With DFT-r2SCAN, we obtain for an interstitial Rh atom in borosilicate glass with a B:Si ratio of 4:15 (q = +1, average of the lowest-energy sites of the cells) (remark: the glass is a bond-switching model) a net Bader charge of Rh of 0.76 e and a N↑ − N↓ of 2 Bohr magnetons.